First-principles data

According to r²SCAN, WS3 (space group Pm-3m) (+3% biaxial strain in the (001) plane) has a cell volume per atom of 26.6 Å^3/atom.

According to GGA-PBEsol, macedonite (lead(II) titanate) (+3% biaxial (110) strain at constant perpendicular cell length) has a mean NN distance of 2.001 Å, a shortest Pb–neighbor distance in the first coordination shell of 2.494 Å and a maximum first-shell Pb–neighbour separation r_max of 2.895 Å.

According to MS2, AuAg2In2 (space group Aea2) (remark: doubtful) has a density of states N(E) averaged over approximately E_F ± 0.2 eV of 0.375 states/eV per atom.

According to GGA-PBEsol, Cs2MoNaF6 (space group Fm-3m) ((111) biaxial strain, ε = -1.2%) has a maximum site-projected spin moment of 2.505 μ_B.

In the lab, unstrained Sn2P2O7 (amorphous) shows a density of 4.009 g/cm³ (289.6 K, amorphous powder). At the GGA-PBEsol level, alpha-ditin pyrophosphate ((001) biaxial strain, ε = -1%) shows a lattice parameter a of 5.152 Å, a lattice constant b of 9.611 Å, a cell parameter along the c axis of 7.266 Å, a theoretical density of 4.174 g/cm^3, a mean NN distance of 1.638 Å and a shortest O–neighbor distance in the first coordination shell of 1.520 Å.

At the GGA-PBEsol level, Y3Si6N11 (space group P4bm) ((110) biaxial strain, ε = -2.25%) shows a lattice parameter a of 9.817 Å, a cell parameter along the c axis of 4.738 Å, a theoretical density of 4.288 g/cm^3, a mean NN distance of 1.801 Å, a shortest Si–neighbor distance in the first coordination shell of 1.649 Å and a maximum first-shell Si–neighbour separation r_max of 1.741 Å.

According to PET-OMAD-S (machine-learned potential), CaSnNP (space group R3m) has a c11 of 68.08 GPa, a c12 of 146.1 GPa, a c13 of 55.86 GPa, a c33 of 148.7 GPa and a c44 of 36.60 GPa.

At the PBEsol+U level, Sr2ZrTiO6 (space group Fm-3m) shows a cell volume per atom of 13.0 Å^3/atom.

According to GLLB-SC, ZnHgS2 (space group P-4m2) (+1.5% [100] uniaxial strain, lateral dimensions fixed) has a computed E_gap of 1.39 eV.

At the optB86b-vdW level, a sheet of GeSe (germanium(II) selenide) (uniaxial ε = +4.8% along the shortest lattice translation) (remark: doubtful: the k-points may have missed a band edge, or a crossing of bands) shows a computed min. direct gap of 1.132 eV.

At the GGA-PBEsol level, Sr2ZrRuO6 (space group P4/mmm) (remark: doubtful) shows a density of states N(E) averaged over approximately E_F ± 0.2 eV of 0.291 states/eV per atom.

In the lab, YAlO3 (Pnma) shows a formation enthalpy of -1813.4 kJ/mol (perovskite, 298 K). According to GGA-PBE, orthorhombic yttrium monoaluminate has an E_form of -3.31 eV per atom.